Computed values

| compound | space group | system | method | VBM depth below vacuum [eV] | experimental value |
|---|---|---|---|---|---|
| CdCl2 | R-3m, rhombohedral | isolated sheet, 4 monolayers | HSE06@PBE | 8.92 | - |
| zinc-blende SnC | F-43m | (110) surface, 8.9 Å film, hydrogen-capped | PBE+D3 | 4.52 | - |
| Ga5P2As3 | R3m | (11-20) surface, 7.9 Å film | PBE | 4.99 | - |
| wurtzite InP | P63mc | (11-20) surface, 6.3 Å film | r2SCAN | 5.70 | InP (F-43m): ionisation energy = 5.7 eV (photoemission threshold) |